Calculated properties

MoSi2 (I4/mmm), vacancy-mediated platinum diffusion, at a Mo lattice site with a paired Mo vacancy, rich limits bounded by the pure elements or by spontaneously forming vacancies, no competing compounds included / RPBE on r2SCAN geometries (remark: the same calculation in r2SCAN missed its lab check; may not be converged with the cell's size; an upper bound; diffusion in real samples may be far faster) / activation energy for diffusion including vacancy formation in the molybdenum-rich limit 9.07 eV / activation energy for diffusion including vacancy formation in the silicon-rich limit 7.69 eV
ZB Al0.83Sc0.17N containing 50% gallium (cation basis), stress-free, Ga24Al16Sc8N48 SQS supercell, one configuration / r2SCAN+rVV10 / mean net Bader charge of Ga 1.63 e / mean net Bader charge of Sc 1.88 e / mean net Bader charge of Al 2.49 e / mean net Bader charge of N -1.96 e
thermal ALD of Ru on Ru(0001) from Ru(CH2CHCHCH2)(CO)3, then HI, then H2, doses: 10 Pa for 2 s then 100 Pa for 10 s then 100 Pa for 10 s, with 5 s purges / a mean-field microkinetic model on r2SCAN+rVV10//rev-vdW-DF2 (worse than guessing on published processes) (remark: this model missed its lab check; the precursor already loosens a ligand as it lands; the model has no sink for the precursor's carbon, so any that stays limits growth; no growth of Ru, with solid C favoured; that may be false, as this functional puts deposition too far uphill; not yet steady) / net Ru deposition per ALD cycle at 100 °C 0.0067 atoms/nm²
GaN, layered hexagonal, buckling suppressed by constraint, Gd dopant on 41.7% of cation sites, stress-free, Ga28Gd20N48 SQS supercell, one configuration / r2SCAN+rVV10 (remark: not checked against measurements) / relative energy (wurtzite phase = 0) 202.6 meV per formula unit
vacancy-compensated Fe-doped Pca2₁ Hf0.5Zr0.5O2, Fe on 12.5% of cation sites and vacancies on 3.12% of O sites, 0 GPa, one Hf14Zr14Fe4O62 quasirandom supercell, spatially uniform +P to −P switching, tetragonal pathway / r2SCAN+rVV10 / volume per cation site at the transition state 33.33 Å3 / computed bandgap (at the transition state) 1.88 eV
As substituting for one Nb atom in the first layer of the Nb(110) surface / rev-vdW-DF2 (remark: this method missed its lab check on pure metals) / substitutional incorporation energy (As source: gaseous AsH3 minus 3/2 H2, Nb sink: crystalline Nb) -2.73 eV / segregation energy relative to the equivalent site 4.6 Å below the surface (negative if this site is favored) -0.81 eV
wurtzite-structure AlN with 27.1% of its cation sites occupied by Sc, (0001) thin film, 0% epitaxial strain, one Al35Sc13N48 SQS supercell, lowest unconstrained path found for ferroelectric switching of 48 f.u. / HSE06 on r2SCAN+rVV10 geometries (remark: not checked against measurements) / polarization reversal barrier 70.9 meV per formula unit
wurtzite GaN (P63mc), interstitial Ti, charge +2, spin 1, about C3v symmetry, nucleus: Ti with 6 N at 2.12 to 2.34 Å and 6 Ga at 2.34 to 2.65 Å, part of the defect and with the most spin / HSE06 (remark: not checked against measurements) / e²qQ/h of ⁴⁷Ti 36.8 MHz / nuclear quadrupole coupling asymmetry η 0.00
Al3Ni5 (Cmmm), V_Ni, Wyckoff 4h Ni site, lattice parameter a smaller than b / r2SCAN + dilute-defect thermodynamics (remark: not checked against measurements) / low-temperature effective formation energy at exact stoichiometry 1.09 eV
ligand-exchange channel of the gas-phase Co(CH2CHCH2)(CO)3 + SiH3N(CH3)2 reaction leading to Co(N(CH3)2)(CO)3 + SiH3CH2CHCH2 / r2SCAN-D4//ωB97X-D3(BJ) (remark: not checked against measurements) / ΔH‡(298 K) relative to separated reactants on the triplet surface 242.9 kJ mol⁻¹
amorphous In-Zn oxide (In:Zn = 1:3), Zn atom (neighbours O at 1.90, 1.93 and 1.96 Å; nearest metal Zn at 2.83 Å; 2.27 Å from the defect) at an O vacancy (charge +2; the missing O was bonded to 1 In and 3 Zn; nearest metals Zn at 2.1 Å, In at 2.2 Å, Zn at 2.3 Å, Zn at 2.4 Å and In at 3.4 Å) / HSE06 ΔSCF on r2SCAN geometries (remark: not checked against measurements; a learned potential made the glass; includes a lasting rearrangement of the glass; without the cell's charged background, about 0.2 eV higher per unit of positive charge) / zinc 2p core-level binding energy minus its mean value in the film without defects 0.59 eV
unimolecular decomposition of the free AlH(AsH3) cation to H + Al(AsH3)⁺ / ωB97M-V//ωB97X-D3(BJ) (remark: not checked against measurements) / ΔE_diss(0 K) 1.17 eV
amorphous SiO2 with 4.1×10¹⁴ OH/cm², reaction Mo(CO)6 → Mo(CO)5* + CO at a full inhibitor layer of trimethoxy(propyl)silane (bound by Si(nPr)(OMe)3 + H* → SiC5H13O2* + CH4O; 2.8 per nm²), less one molecule per cell,, A = 1.45 nm² per cell / HSE06-D3(BJ)//r2SCAN+rVV10 (remark: not checked against measurements; one patch of a glass that a learned potential made; the slab has a lower form) / transition-state level, with the zero of energy at the separated reactants 0.53 eV / activation barrier from the adsorbed state 1.28 eV / transition-state destabilization by the inhibitor (positive if raised), inhibited minus uninhibited surface at their respective best sites 0.28 eV / energy of the adsorbed products relative to the separated reactants 0.15 eV / reaction energy between isolated reactants and isolated products 0.16 eV
gas-phase ion-pair formation e⁻ + InH(NMe2) → In(NMe2)⁺ + H⁻ + e⁻ / CCSD(T)//ωB97X-D3(BJ) (remark: not checked against measurements) / 0 K thermochemical limit for the reaction 7.26 eV
loss of one H atom from adsorbed AlHI2 to the Al/Ir-terminated IrAl(110) surface, leaving AlI2* and H* / rev-vdW-DF2 / d(Al–H) at the transition state for the bond being cleaved 3.03 Å / magnitude of the TS imaginary frequency with the slab atoms held fixed 291 1/cm / net adsorbate charge at the transition state from Bader analysis 0.46 e / ZPE(TS) − ZPE(reactant state) -0.07 eV
gaseous SnMe(NMe2)3, name: tris(dimethylamido)(methyl)tin / binary-encounter-Bethe (BEB) theory on Hartree-Fock orbitals with an ωB97M-V threshold (remark: not checked against measurements) / maximum total ionisation cross section by electron impact 29.9 Å² / peak position of the electron-impact ionization cross section 74 eV
4H-SiC (P63mc) with Al on 6.25% of the Si sites (3.0×10²¹ cm⁻³), periodic array of neutral dopants, site beside 4 C (hexagonal), at the undoped r2SCAN lattice, site symmetry 3m, no spin-orbit coupling / HSE06 on r2SCAN geometries (remark: not checked against measurements) / computed energy gap of the pure host crystal 3.137 eV
gas-phase reaction Ti(CF3)(NMe2)3 → Ti(NMe2)3 + CF3 / ωB97M-V//PBE0-D3(BJ) / bond dissociation energy at 298 K (as an enthalpy) 301.4 kJ mol⁻¹ / ΔG_rxn at 298 K and 1 bar 246 kJ mol⁻¹ / ΔG_rxn at 500 K and 1 bar 207 kJ mol⁻¹ / ΔG_rxn at 700 K and 1 bar 170 kJ mol⁻¹
slab model of the orthorhombic Pbcn Hf0.5Zr0.5O2 (100) surface (free-standing, 6 cation layers), orientation given for a 4.9 Å × 5.7 Å × 5.2 Å cell, alternating hafnium and zirconium planes, biaxial strain ε = -3%, bare surfaces / HSE06 on r2SCAN+rVV10 geometries (remark: not checked against measurements) / energy of the equally strained parent crystal relative to the unstrained bulk monoclinic (P21/c) phase 131.6 meV per cation
(100) HfF4 with one additional HfF4 unit, ligand transfer F* + TiCl4 → Cl* + TiFCl3, which hands Cl to the added Hf atom (originally bonded to 6 F), surface area of 1.52 nm² per cell / r2SCAN+rVV10 / Cl-Hf separation at the saddle point (bond formed in the reaction) 2.36 Å / Ti-F separation at the saddle point (bond formed in the reaction) 1.96 Å / r(Ti-Cl) at the TS, bond broken 3.45 Å / r(F-Hf) at the TS, bond broken 2.11 Å / ν_imag of the transition state (lower bound) 22 1/cm
β-Si3N4(0001) with 6.0 OH and 6.0 NH per nm², reaction O-H* + HfCp2Me2 → O-Hf(C5H5)2Me* + CH4 (HfCp2Me2 = bis(cyclopentadienyl)dimethylhafnium), 1.50 nm² cell / HSE06-D3(BJ)//r2SCAN+rVV10 (remark: not checked against measurements; the slab has a lower form) / energy of the adsorbed products relative to the separated reactants -2.72 eV / reaction energy between isolated reactants and isolated products -2.53 eV / desorption energy of the gaseous by-product 0.19 eV
(111)-oriented bixbyite-phase In2O3 with HCl adsorbed on its previously bare surface at an areal density of 10.1 nm⁻², surface area of 1.78 nm² per cell / RPBE//r2SCAN+rVV10 (remark: a rebuilt layer, which a real surface needn't reach) / ΔV_vac relative to the unmodified surface, referenced to the bulk-like potential in the slab interior 2.09 eV
gaseous MoH2F2, name: difluorodihydridomolybdenum / ωB97M-V//ωB97X-D3(BJ) (remark: the singlet is spin-contaminated, so the true gap may differ much; a ground state's spin is unsure) / E(singlet) − E(triplet) 0.12 eV
the gas-phase reaction SiMe3(OiPr) → SiMe3 + OiPr / a collision-limit estimate on PBE0-D3(BJ) (remark: not checked against measurements) / log10 k∞ (s⁻¹), upper bound, 200 °C -32.1 / log10 k∞ (s⁻¹), upper bound, 300 °C -23.0 / log10 k∞ (s⁻¹), upper bound, 400 °C -16.7
tetragonal (P42/nmc) phase of ZrO2 doped with Gd on 6.25% of cation sites, with 1.56% of the O sites vacant for charge compensation, epitaxially strained to the (001) plane of the polar phase at +2% biaxial strain, in its own lowest-energy orientation, single Zr30Gd2O63 SQS / r2SCAN+rVV10 (remark: the tetragonal cell is distorted, and is tetragonal only on average) / ECN of Gd 7.6 / mean bond distance of Gd to its bonded neighbours 2.365 Å / ECN of Zr 6.1 / mean bond distance of Zr to its bonded neighbours 2.133 Å / ECN of O 3.1 / mean bond distance of O to its bonded neighbours 2.143 Å
the gas-phase dissociative electron attachment e⁻ + Mo(NMe2)2 → Mo(NMe2)⁻ + NMe2 / PBE0-D3(BJ)//ωB97X-D3(BJ) (remark: not checked against measurements) / 0 K thermochemical limit for the reaction 2.68 eV
monoclinic Ga2O3, Li_Ga, Ga site, CN = 4 (O), d_avg = 1.84 Å, M = 1 μB (q = -1), 0 μB (q = -2), metastable at q = -2 / HISS / generalised configuration coordinate offset ΔQ between the -1 and -2 charge states 2.57 amu^½ Å / largest single-atom relaxation between charge states -1 and -2 0.22 Å
second intermediate in the aqueous cleavage of the Si-O bond of SiF3-OH by water, 3 further explicit waters, in pure water, associative path; at this point: adduct / ωB97M-V/SMD//B3LYP-D4 / Wiberg bond index of the Si–O bond to the leaving group 0.69 / intrinsic atomic orbital partial charge on the central silicon atom 2.01 e / IAO partial charge of the leaving oxygen atom -0.89 e
interstitial O in non-crystalline In-Ga oxide of metal ratio In:Ga = 2:1, site where the 0 charge state forms a peroxide anion, each O coordinated to two In, at 2.10 and 2.12 Å for one O and 2.27 and 2.33 Å for the other / HSE06 (remark: a learned potential made the glass; not checked against measurements, and a related check on crystals missed; the RPA puts such levels lower in energy; one site in one model) / E_CBM - E(0/-2) 0.75 eV
NiTaP2 (Pnma), r2SCAN-optimized geometry with lattice parameters b < a < c / LAK + Boltzmann transport with a constant mean free path (remark: the same calculation in r2SCAN missed its lab check) / effective carrier density derived from the magnitude of the averaged Hall coefficient at 295 K 1.05 ×10²² cm⁻³ / Hall mobility at 295 K normalized to a 1 nm mean free path 2.31 cm2/V·s
Si dangling bond with mixed back-bonding (two O, one Si) near SiO2-covered Si(110), 1.4 Å into the amorphous SiO2 from interface 1, total charge 0, reaction: Si-H + HF → Si-F + H2 / r2SCAN + transition-state theory with a kT/h prefactor (remark: one path at one site in one model; the products have a lower arrangement; not checked against measurements) / common logarithm of the zero-point-corrected back-reaction rate in s⁻¹ at 125 °C -12.8 / common logarithm of the zero-point-corrected back-reaction rate in s⁻¹ at 400 °C -2.1
SiCl* on Ru/Si-terminated RuSi(110) (CsCl-type), in-plane cell area 0.97 nm² / r2SCAN+rVV10//rev-vdW-DF2 (remark: not checked against measurements) / average formation energy per adsorbate at a coverage of 1.0 nm⁻², relative to gas-phase SiH4, HCl and H2 -1.58 eV / average formation energy per adsorbate at a coverage of 3.1 nm⁻², relative to gas-phase SiH4, HCl and H2 -1.58 eV / average formation energy per adsorbate at a coverage of 4.1 nm⁻², relative to gas-phase SiH4, HCl and H2 -1.55 eV / average formation energy per adsorbate at a coverage of 5.1 nm⁻², relative to gas-phase SiH4, HCl and H2 -1.53 eV / average formation energy per adsorbate at a coverage of 6.2 nm⁻², relative to gas-phase SiH4, HCl and H2 -1.51 eV / average formation energy per adsorbate at a coverage of 7.2 nm⁻², relative to gas-phase SiH4, HCl and H2 -1.48 eV